* MgMnGa4Se8 in C2, no. 5: r2SCAN+rVV10 elastic constant (C46) 0.0 GPa
* BaSe2 in C2/c: r2SCAN+rVV10 elastic constant (C46) 3.8 GPa